{"formula": "Ni3W", "sg": "P63/mmc", "xc": "r²SCAN", "density [g/cm³]": 12.85, "energy above competing phases [meV/atom]": 78, "cohesive energy [eV/atom]": 5.47, "states at Fermi level [per eV per atom]": 0.81}
{"formula": "AlBr7Se", "sg": "R3m", "xc": "r²SCAN+rVV10", "density [g/cm³]": 3.47, "energy above competing phases [meV/atom]": 39, "cohesive energy [eV/atom]": 2.49}
{"formula": "Fe8O11", "sg": "C2", "xc": "r²SCAN+U", "density [g/cm³]": 4.61, "energy above competing phases [meV/atom]": 67}
{"formula": "Wadsley–Roth Nb2O7Ti", "xc": "r²SCAN", "density [g/cm³]": 4.29, "energy above competing phases [meV/atom]": 21, "cohesive energy [eV/atom]": 6.74, "experimental value": "density 4.34 g/cm³ (monoclinic)"}
{"formula": "BiO3Rb", "sg": "Cmcm", "xc": "r²SCAN+rVV10", "density [g/cm³]": 7.13, "energy above competing phases [meV/atom]": 23, "cohesive energy [eV/atom]": 3.68}
{"formula": "AsCoCrO6", "sg": "P42nm", "xc": "PBE", "density [g/cm³]": 5.55, "energy above competing phases [meV/atom]": 27, "cohesive energy [eV/atom]": 4.76, "states at Fermi level [per eV per atom]": 0.22}
{"formula": "Cu2B2S3", "sg": "C2/m", "xc": "PBE", "density [g/cm³]": 3.76, "energy above competing phases [meV/atom]": 41, "cohesive energy [eV/atom]": 4.37}
{"formula": "S2SeY2", "sg": "Immm", "xc": "r²SCAN", "density [g/cm³]": 3.85, "energy above competing phases [meV/atom]": -1, "cohesive energy [eV/atom]": 5.67}